DFT results

## Sr₃MgP (space group Pm-3m), neutral strontium vacancy, 40-atom cell
GGA-PBEsol results
density of states within about 0.4 eV of the Fermi level: 0.884 states/eV per atom